DFT results

Within DFT (r2SCAN), RhAl8(0 0 1) (I4/mmm) (7.9 Å thick layer) is found to have a calculated band gap of 0.00 eV.
N substituting for O in Cs2RbOCl (Cmcm) (1 in 6) was studied in HISS, where its calculated widest gap near the Fermi level equals 1.826 eV, its calculated gap between filled and empty levels equals 1.826 eV, its net spin moment of the cell equals 1 μB and its largest spin moment on one atom equals 0.934 μB.
A Br_Te center (site 2 of 4) in AuGa5Te8 (C2) (1 out of 16) was studied in r2SCAN+SOC (remark: doubtful: it includes the strain energy of another functional's geometry), where its substitution energy equals -0.06 eV.
Within PBEsol+DMFT, Hf3Sc3Mn2Ru4 (I4/mmm) is found to have a largest lasting moment of a d shell in the paramagnet of 2.062 μB and a largest instantaneous moment of a d shell of 2.660 μB.
A Ti_V center in VW (Pm-3m) (1 out of 16) was studied in DFT-PBEsol, where its density of states within about 0.4 eV of the Fermi level equals 0.928 states/eV per atom.
Within DD-RSH-CAM+SOC, In3Ga3Al2P8 (P222) is found to have a calculated widest gap near the Fermi level of 2.169 eV and a calculated gap between filled and empty levels of 2.169 eV.
Within rVV10, a sheet of MoVPt2Se8 (P2) (2 layers) is found to have a cleavage energy of 0.44 J/m2.
Sr5As3 (P63/mcm) was studied in r2SCAN+SOC, where its density of states within about 0.4 eV of the Fermi level equals 0.247 states/eV per atom.